DFT results

compound, symmetry, case, functional, phonon thermal conductivity (κ_ph) [W m⁻¹ K⁻¹], phonon thermal conductivity of the isotopically pure crystal [W m⁻¹ K⁻¹], lattice thermal conductivity including grain-boundary scattering (100 nm grains) [W m⁻¹ K⁻¹], lattice contribution to the thermal diffusivity [mm²/s], volumetric heat capacity at constant volume [MJ/(m³ K)], heat-capacity-weighted anharmonic phonon linewidth as a percentage of frequency
Na1 S2 Sc1, R-3m, T/K = 600, DFT (r2SCAN), 2.9, 2.9, 2.6, 1.5, 2.01, 3.5
I1 Mn1 O2 Sr1, Cmcm, T/K = 600, r²SCAN+U, 2.1, 2.1, 1.9, 1.1, 1.83, 4.6
Ca2 O5 W1, C2, T/K = 600, DFT (r2SCAN), 2.7, 2.7, 2.2, 1.0, 2.55, 5.1
In1 La2 O7 Sb1, Imma, T/K = 300, DFT (r2SCAN), 4.7, 4.7, 3.1, 2.0, 2.35, 2.5